Computed values

## Sr₄Ag in Pm3̄m
HSE results
density of electronic states g(E) within roughly 0.4 eV on either side of the Fermi level: 0.887 states/eV per atom

## TaPt in P4/nmm
GGA-PBEsol results
density of electronic states g(E) within roughly 0.4 eV on either side of the Fermi level: 0.505 states/eV per atom

## Rh₃PtGa₂ in P2/m, neutral vacancy on the Pt sublattice, periodic cell with 24 atoms
AM05 results
density of electronic states g(E) within roughly 0.4 eV on either side of the Fermi level: 0.783 states/eV per atom

## Hf₄ZnN₂S in P6̄m2
HSE03 results
density of electronic states g(E) within roughly 0.4 eV on either side of the Fermi level: 0.260 states/eV per atom

## A15 V₃Au in Pm3̄n, substitutional Pd impurity at the Au site, 1 of 8 replaced
r²SCAN results
density of electronic states g(E) within roughly 0.4 eV on either side of the Fermi level: 1.063 states/eV per atom
spin polarisation in the vicinity of the Fermi level: 22.77 %
net magnetic moment of the simulation cell (spin only): 15.05 μB
max. atomic spin moment m_s: 0.582 μB

## Cu3Au-type TiIr₃
BLYP results
density of electronic states g(E) within roughly 0.4 eV on either side of the Fermi level: 0.744 states/eV per atom

## TiTaNiAu in P4mm
SOGGA11 results
density of electronic states g(E) within roughly 0.4 eV on either side of the Fermi level: 0.544 states/eV per atom

## TaNiSi in P6̄2m, neutral vacancy on the Ta sublattice, periodic cell with 27 atoms
GGA-PBEsol results
density of electronic states g(E) within roughly 0.4 eV on either side of the Fermi level: 0.592 states/eV per atom

## Sr9LaPd4In2 in P1, middle pair
r²SCAN results
density of electronic states g(E) within roughly 0.4 eV on either side of the Fermi level: 0.592 states/eV per atom
pair interaction energy E_int (negative values indicate attraction): 0.040 eV

## Sc₃ZnGa₂ in P4/mmm, substitutional Si impurity at the Ga site, 1 of 8 replaced
r²SCAN results
density of electronic states g(E) within roughly 0.4 eV on either side of the Fermi level: 0.513 states/eV per atom

## ZrTaIr6 in P4/mmm
r2SCAN+SOC results
density of electronic states g(E) within roughly 0.4 eV on either side of the Fermi level: 0.522 states/eV per atom

## Ba₃MgAg₃ in P1̄, neutral vacancy on the Mg sublattice, periodic cell with 28 atoms
r²SCAN results
density of electronic states g(E) within roughly 0.4 eV on either side of the Fermi level: 0.680 states/eV per atom

## YRhInGa4 in P4/mmm
r²SCAN results
density of electronic states g(E) within roughly 0.4 eV on either side of the Fermi level: 0.276 states/eV per atom

## Hf₂Ta₂SSe₇ in P3m1, neutral vacancy on the Hf sublattice (site 1 of 2), periodic cell with 36 atoms
rVV10 results
density of electronic states g(E) within roughly 0.4 eV on either side of the Fermi level: 0.484 states/eV per atom

## LaPt4CuGa2 in R-3m, Zn substituting for Ga, 1 in 8
r²SCAN results
density of electronic states g(E) within roughly 0.4 eV on either side of the Fermi level: 0.399 states/eV per atom

## Pt₇Ag₅ in C2/m, neutral vacancy on the Ag sublattice (site 3 of 3), periodic cell with 36 atoms
HSE results
density of electronic states g(E) within roughly 0.4 eV on either side of the Fermi level: 0.474 states/eV per atom